Computed values

DFT-HSE06 predicts that an O vacancy with 2 of its neighboring O swapped for 2 N, near the a-HfO2/a-In2O3 interface (2.0 Å into the amorphous HfO2 from interface 1) (remark: one site in one model; one charge is only metastable; the defect moves or rebonds away from this site; a nearby site is lower; a lower state of another sort isn't counted; includes a wider rearrangement of the stack; an unsure charge correction; this method missed its lab check) has a (+6/+5) charge transition level above the VBM of amorphous In2O3 of 2.49 eV.